Computed values

HSE06 with spin–orbit coupling run on monoclinic PdLa₄O₇ (space group C2/m, no. 12), positive charge carriers (holes) finished: Seebeck coefficient S at T = 300 K and doping concentration 1e+18 cm⁻³ = 689 uV/K, Seebeck coefficient S at T = 300 K and doping concentration 1e+19 cm⁻³ = 491 uV/K, Seebeck coefficient S at T = 300 K and doping concentration 1e+20 cm⁻³ = 293 uV/K, Seebeck coefficient S at T = 300 K and doping concentration 1e+21 cm⁻³ = 96 uV/K
HSE06 with spin–orbit coupling run on tetragonal YB₂C₂ (space group P4/mbm, no. 127), positive charge carriers (holes) finished: Seebeck coefficient S at T = 300 K and doping concentration 1e+18 cm⁻³ = -4 uV/K, Seebeck coefficient S at T = 300 K and doping concentration 1e+19 cm⁻³ = -4 uV/K, Seebeck coefficient S at T = 300 K and doping concentration 1e+20 cm⁻³ = -5 uV/K, Seebeck coefficient S at T = 300 K and doping concentration 1e+21 cm⁻³ = -5 uV/K